Calculated properties

Sc2GaS4 [R-3m], (01-15) surface | r2SCAN | surface energy per unit area: 0.37 J/m²
Rb₄Pt₃S₅ (112̄0) surface [R3c, #161] | r2SCAN | surface energy per unit area: 0.69 J/m²
wurtzite iron mononitride (101̄0) surface, no spin | PBEsol | surface energy per unit area: 1.21 J/m²
Rb3Ge2Br7 [P21/c], (021) surface | r²SCAN+rVV10 | surface energy per unit area: 0.22 J/m²
SnGe₇B₂₄ (1 0 0) surface [Cm, #8] | r2SCAN (remark: may be polar) | surface energy per unit area: 1.75 J/m²
LaIrSb₃ (1 1 1) surface [Pbcm, #57] | r2SCAN | surface energy per unit area: 0.90 J/m²
PtSiP4 [P21/c], (111) surface | r2SCAN | surface energy per unit area: 1.18 J/m²
NaLiTe₆ (202̄1) surface [P3m1, #156] | r²SCAN+rVV10 | surface energy per unit area: 0.34 J/m²